When the Ca–Zr complex (Ca(Al)–Zr(Al)) in α-Al2O3 in #167 (charge -1, spin 1/2, about C3 symmetry, nucleus: Al with 6 O at 1.84 to 2.01 Å, 3.53 Å from the atom with the most spin, mean of 3 alike) is calculated with hybrid DFT (HSE06), the aluminum-27 nuclear quadrupole coupling eQV_zz/h is -4.83 MHz, the η is 0.55, the atomic spin population (Voronoi partitioning) is 0.001 electrons and the spin-up minus spin-down p occupation in the atom's PAW sphere is 0.001 electrons.

When the reaction N2O* → N2* + O* on Ru(0001) precovered with 2.5 acac per nm² (1.59 nm² cell, acac: acetylacetonate) is calculated with RPBE//rev-vdW-DF2 (remark: the clean surface's value is doubtful; the clean surface's cell may differ in width), the change in apparent activation energy relative to the clean surface, both measured from the gas phase is 0.11 eV.

When randomly placed Ti atoms on Sc sites in Al3Sc in Pm-3m (2.9 per 100 lattice sites, or 12% of the Sc sites, atoms at rest, averaged over directions) is calculated with LDA + Kubo-Greenwood on PBEsol geometries (remark: over 15% unsure, as the sampled cells differ; the extrapolation to zero broadening is over 20% unsure), the ρ0 is 6.5 micro-ohm cm and the residual resistivity per unit defect concentration is 2.3 μΩ cm per % of sites.

We ran hybrid DFT (HSE06) on the Si–Zr complex (Si(La)–Zr(La)) in hexagonal La2O3 in #164 (charge +1, spin 1/2, about Cs symmetry, nucleus: O with 5 La at 2.45 to 2.89 Å, 3.31 Å from the atom with the most spin, mean of 2 alike) (remark: this charge is never the stable one) and found that its smallest-magnitude principal value of the ¹⁷O hyperfine tensor is -5.56 MHz, its intermediate-magnitude principal value of the ¹⁷O hyperfine tensor is -5.63 MHz, its oxygen-17 hyperfine interaction tensor eigenvalue farthest from zero is -9.42 MHz and its core contribution to the ¹⁷O Fermi contact term is 0.90 MHz.

When the etch step (*O)2SiF2 + HCl(g) → (*O)SiClF2 + *OH (HCl breaking the Si-O back bond; once the site has reacted with 1 HF) on (101) α-cristobalite SiO2 bearing 4.9 NH2 groups per nm² (cell area 1.63 nm²) is calculated with transition-state theory on rev-vdW-DF2//r2SCAN+rVV10 (remark: r2SCAN+rVV10 missed its lab check on barriers; a proton is already shared or passed in the adsorbed state; the surface is metastable, as it has a lower form), the decadic logarithm of the barrier-crossing rate constant in s⁻¹ from the adsorbed state at 25 °C is -13.9, the decadic logarithm of the barrier-crossing rate constant in s⁻¹ from the adsorbed state at 250 °C is -2.7 and the decadic logarithm of the barrier-crossing rate constant in s⁻¹ from the adsorbed state at 600 °C is 3.4.

When the reaction HCl(g) → Cl(surface) + 1/2 H2(g) on rearranged, otherwise bare β-Si3N4(0001) slab with Cl adatoms at an areal density of 2.7 nm⁻² (1.50 nm² supercell) is calculated with rev-vdW-DF2//r2SCAN+rVV10 (remark: not checked against measurements; a rebuilt layer, which a real surface needn't reach; its edge-sharing tetrahedra may be unusually reactive), the mean reaction energy between zero coverage and this coverage is -1.24 eV.

When Se incorporated on the F sublattice in cubic CaF2 (optimal growth conditions for doping, Se at 0 eV and F at -4.05 eV on a chemical-potential scale where the pure elements are 0) is calculated with r2SCAN with HSE06 band edges (remark: not checked against measurements), the formation energy in the +2 charge state with the Fermi level at the valence band maximum is -2.75 eV, the formation energy in the +1 charge state with the Fermi level at the valence band maximum is 0.20 eV, the formation energy in the 0 charge state with the Fermi level at the valence band maximum is 4.24 eV, the formation energy in the -1 charge state with the Fermi level at the valence band maximum is 9.35 eV and the formation energy with the Fermi level at midgap is 4.24 eV.

When gaseous SiF3(OPh) (name: trifluoro(phenoxy)silane) is calculated with binary-encounter-Bethe (BEB) theory on G0W0 levels//ωB97X-D3(BJ) (remark: not checked against measurements), the electron energy at the peak of the ionisation cross section is 88 eV.

When the reaction Hf(N(CH3)2)4(g) + SiH3CH3(g) → HfSi(s) + 4 CH3NCH2(g) + 3 H2(g) + CH4(g) is calculated with rev-vdW-DF2 (remark: this method missed its lab check, putting depositions too far uphill), the E_elec(products) − E_elec(reactants) is 4.63 eV, the Gibbs free energy change at 200 °C for gaseous reactants and products each at 1 bar is 0.21 eV, the Gibbs free energy change at 300 °C for gaseous reactants and products each at 1 bar is -0.57 eV and the Gibbs free energy change at 400 °C for gaseous reactants and products each at 1 bar is -1.36 eV.

When a Ge atom (bonded to 1 F at 1.82 Å and 3 Ge at 2.42 to 2.58 Å; bonded to the added F; 0.8 Å into the Ge from the interface) at a Ge dangling bond (backed by three Ge) with added F (charge 0; at the interface) in a stack of HfO2 layer on the (001) surface of germanium is calculated with r2SCAN ΔSCF on HSE06 geometries (remark: atoms' shifts narrowly missed their lab check; one small model of the interface), the Ge 2p BE shift vs. the same atom without the defect is 0.75 eV.

When In_Zn at the ISF on the (111) plane in cubic SZn in #216 (in the q = +1 charge state) is calculated with PBEsol on r2SCAN geometries (remark: not checked against measurements), the dopant segregation energy at the site closest to the fault plane, taken from the side of the polar fault with the lower dopant energy, negative values meaning segregation is favored is -0.013 eV.

We ran rev-vdW-DF2 on the reaction cyclo[CH(SiCl)CHCHCHCH]* → cyclo[CH(Si)CHCHCHCH]* + Cl* on Si-terminated Mo5Si3(110) and found that its length of the breaking Cl-Si bond in the transition state is 2.89 angstrom, its transition-state imaginary-mode wavenumber with immobile slab atoms, sign dropped is 100 cm-1, its transition-state net Bader charge of the adsorbate is -1.64 e and its ΔE_ZPE‡ for the forward reaction is -0.03 eV.

When the bond-breaking step SiH(CH3)3* → Si(CH3)3* + hydrogen adatom on molybdenum (110) with a preadsorbed (CH3)3CN density of 2.9 nm⁻² (supercell area of 1.75 nm²) is calculated with optB88-vdW//rev-vdW-DF2 (remark: the same calculation in rev-vdW-DF2 missed its lab check on clean surfaces' barriers; any barrier to entering the layer is left out; the saddle is mainly another motion than the bond's breaking), the energy of the activated complex relative to the reactant in the gas phase is 0.10 eV.

When an O atom (bonded to 4 In; 3.71 Å from the defect) at interstitial H (charge +1; as a hydroxyl; nearest metals In at 2.7 Å, In at 2.8 Å, Zn at 2.8 Å, In at 2.9 Å and In at 3.1 Å) in a-InZnO (In:Zn = 2:1) is calculated with LAK on r2SCAN geometries (remark: such values missed their lab check; a learned potential made the glass; the sign means little, as η is near 1), the NQCC C_Q for ¹⁷O is -1.65 MHz.

We ran r2SCAN with a full core hole on an O atom (neighbours Ga at 1.88 Å (which has 4 O), Ga at 1.95 Å (5 O), Ga at 1.95 Å (4 O); 3.85 Å from the defect) at an O vacancy (charge 0; the missing O was bonded to 2 Ga and 1 Zn; nearest metals Ga at 1.5 Å, Ga at 1.6 Å, Zn at 2.7 Å, Ga at 3.0 Å and Ga at 3.5 Å) in non-crystalline In–Ga–Zn oxide with [In]:[Ga]:[Zn] = 1:4:1 (remark: such values missed their lab check; a learned potential made the glass) and found that its shift in the O K-edge absorption threshold with respect to the same atom without the defect is 0.63 eV and its change in oxygen K-edge X-ray absorption centroid energy from that of the same atom without the defect is -0.08 eV.

We ran DFT (r2SCAN) on an O atom (bonded to 3 In and 1 Zn at 2.11 to 2.30 Å) in non-crystalline In–Ga–Zn oxide with [In]:[Ga]:[Zn] = 5:1:3 (quenched, defect-free, sample ID 5) (remark: such values missed their lab check; a learned potential made the glass) and found that its NQCC C_Q for ¹⁷O is 3.32 MHz and its quadrupole asymmetry parameter η is 0.56.